DFT results

V4O3F9 (P1) was studied in HSE06, where its calculated electronic band gap equals 2.29 eV.
Within r2SCAN+rVV10, NaTlYCl5 (C2/c) is found to have a Tl 6s orbital occupancy per atom of 2.0, a thallium 6s band centre (filled states only, valence band top at zero) of -2.75 eV, a Tl 6p orbital occupancy per atom of 0.7, an Y 4d orbital occupancy per atom of 1.6, a Cl 3p orbital occupancy per atom of 5.5 and a chlorine 3p band centre (filled states only, valence band top at zero) of -1.55 eV.
Within r2SCAN, LaZn2Ga (Amm2) is found to have a ħω_p (intraband, unscreened) of 2.60 eV, a lowest unscreened intraband plasma energy over electric-field directions of 2.44 eV, a lowest plasmon frequency of 12.88 eV, a −Re(ε)/Im(ε) at a wavelength of 633 nm of 0.00, an αs (opaque sample) of 38 % and a visible light transmittance of a 10 nm film of 15 %.
Within r2SCAN + spin-orbit coupling, TlMnSnCl5 (C2/c) is found to have a MAE density of 0.027 MJ/m³ and a magnetocrystalline anisotropy (MCA) of 0.041 meV per magnetic atom.